Calculated properties

compound	symmetry	method	remark	formation energy from the elements [eV per atom]
Zr2Ta3CN4	P3m1	rVV10	-	-1.01
CoRu3Hf4	Pmmm	DFT-r2SCAN	doubtful: it includes the strain energy of another functional's geometry	-0.76
Zn2PtSc3	P-3m1	DFT-r2SCAN	-	-0.75
Cs2PbTe2	Ibam	DFT-r2SCAN	-	-0.98